Computed values

With r²SCAN+rVV10, we obtain for Rb2ZrTiS5 (Cmc21) an average electron effective mass of 3.50 m_e. With r²SCAN+rVV10, we obtain for rhombohedral Br₈GePb₃ (R-3m) an average electron effective mass of 0.55 m_e. With DFT (r2SCAN), we obtain for Ca2EuSbO6 (Pc) an average electron effective mass of 47.00 m_e. With r²SCAN+rVV10, we obtain for monoclinic FTeTl₂ (C2/m) an average electron effective mass of 0.56 m_e. With r²SCAN+rVV10, we obtain for triclinic C₂₂H₂₂N₄ (P-1) an average electron effective mass of 5.90 m_e. Calculations on Mg(BF4)2 (C2/c) with r²SCAN+rVV10 yield an average electron effective mass of 0.66 m_e. Calculations on orthorhombic H₅OsPr (Cmcm) with DFT (r2SCAN) yield an average electron effective mass of 0.75 m_e. Calculations on monoclinic Cr₂O₇Sc₂ (C2/m) with r²SCAN+U yield an average electron effective mass of 4.20 m_e. Calculations on rhombohedral Ag₃As₂Cs₂K (R-3m) with r²SCAN+rVV10 yield an average electron effective mass of 0.45 m_e. With r²SCAN+rVV10, we obtain for AuAsSe (P21/c) an average electron effective mass of 0.31 m_e. With DFT (r2SCAN), we obtain for hexagonal AlFeS₇Y₃ (P6₃) an average electron effective mass of 5.50 m_e. With r²SCAN+rVV10, we obtain for triclinic C₁₀H₁₄CoN₄O₈ (P-1) an average electron effective mass of 1.90 m_e. With r²SCAN+rVV10, we obtain for monoclinic CaCdI₄ (C2/m) an average electron effective mass of 0.62 m_e. With DFT (r2SCAN), we obtain for TaTeO5 (P1) an average electron effective mass of 1.10 m_e. With r²SCAN+rVV10, we obtain for monoclinic FInN (C2/m) an average electron effective mass of 0.60 m_e. Calculations on ZnMnCl4 (P2/m) with r²SCAN+U+rVV10 yield an average electron effective mass of 0.66 m_e.